{"formula": "the reaction MoO(OH)* → MoO2* + H* on Mo(110)", "xc": "harmonic transition-state theory on optB88-vdW//rev-vdW-DF2", "remark": "the same calculation in rev-vdW-DF2 missed its lab check on barriers", "log₁₀ of the forward rate constant k_f (s⁻¹) at 200 °C": 7.4, "log₁₀ of the forward rate constant k_f (s⁻¹) at 300 °C": 8.4, "log₁₀ of the forward rate constant k_f (s⁻¹) at 400 °C": 9.1, "log10(k_rev/s⁻¹) at 300 °C, per site at unit coverages": -0.4}
{"formula": "reaction HCOOH* → HCO* + OH* on Ru(0001) precovered with 1.9 (EtCp) per nm²", "case": "periodic surface cell of 1.59 square nanometres", "xc": "harmonic transition-state theory on rev-vdW-DF2", "remark": "this method missed its lab check on clean surfaces' barriers", "log₁₀ of the forward rate constant k_f (s⁻¹) at 200 °C": 10.0, "log₁₀ of the forward rate constant k_f (s⁻¹) at 300 °C": 10.4, "log₁₀ of the forward rate constant k_f (s⁻¹) at 400 °C": 10.7}